DFT results

## HfSi2O6 (C222), +5.4% shear strain between [100] and [010]
DFT (LDA) results
mean nearest-neighbour distance: 1.647 Å
shortest Hf–neighbor distance in the first coordination shell: 1.908 Å
first-shell Hf bond distance (max.): 1.927 Å